Ge (Fd-3m, #227), ordered alloy with Ga on 1 of 16 Ge sites, F-43m Ge15Ga cell, zero net charge, (111)[11-2] shear deformation with all other strains free to relax | DFT (r2SCAN) | Ge-Ga bond length (most elongated bond of this type) under a shear strain of 17.5%: 2.469 Å | Ge-Ga bond length (most elongated bond of this type) under a shear strain of 21%: 2.483 Å | Ge-Ga bond length (most elongated bond of this type) under a shear strain of 24.5%: 2.501 Å | Ge-Ga bond length (most elongated bond of this type) under a shear strain of 28%: 2.517 Å | Ge-Ga bond length (most elongated bond of this type) under a shear strain of 31.5%: 2.535 Å | Ge-Ga bond length (most elongated bond of this type) under a shear strain of 35%: 2.552 Å